{"formula": "Sr₂Ta₅O₉", "sg": "P4/mmm, #123", "case": "neutral interstitial argon atom, supercell size: 32 atoms", "xc": "r2SCAN", "D(E) averaged from about 0.4 eV below to about 0.4 eV above E_F [states/eV per atom]": 0.151}
{"formula": "PdCuSn4", "sg": "Fmmm", "xc": "r²SCAN+SOC", "D(E) averaged from about 0.4 eV below to about 0.4 eV above E_F [states/eV per atom]": 0.395}
{"formula": "TaNbFe₂B₂", "sg": "Amm2, #38", "xc": "HSE06", "D(E) averaged from about 0.4 eV below to about 0.4 eV above E_F [states/eV per atom]": 0.242, "spin polarisation near the Fermi level [%]": -17.19, "maximum local spin moment [Bohr magnetons]": 2.985}
{"formula": "AuSnSb", "sg": "Pbca, #61", "xc": "r2SCAN", "D(E) averaged from about 0.4 eV below to about 0.4 eV above E_F [states/eV per atom]": 0.279}